Mn<sub>3</sub>FeZnAl<sub>3</sub>(001) in No. 99 by r2SCAN → surface energy 1.66 J/m²
Nb<sub>4</sub>Fe<sub>5</sub>Ni<sub>2</sub>Si(110) in No. 12 by r2SCAN → surface energy 2.64 J/m²
cadmium dihydroxide(010) in No. 8 by r2SCAN → surface energy 0.56 J/m²
LaBi<sub>10</sub>CuTa<sub>4</sub>O<sub>28</sub>(01-1) in No. 1 by r2SCAN → surface energy 0.60 J/m²